Calculated properties

| formula | symmetry | theory | result |
|---|---|---|---|
| CaCu3Zn2 | P6/mmm | DFT (r2SCAN) | density 6.41 g/cm³; energy above competing phases 0 meV/atom; cohesive energy 2.98 eV/atom; states at Fermi level 0.35 per eV per atom |
| BaPdAl | P4/nmm | DFT (PBEsol) | volume 26.6 Å³ per atom |
| orthorhombic TiLiNSe | Pmmn | r²SCAN+rVV10 | formation energy -1.57 eV per atom |
| Zr5P3Te4 | P-3m1 | r²SCAN+rVV10 | formation energy -1.33 eV per atom |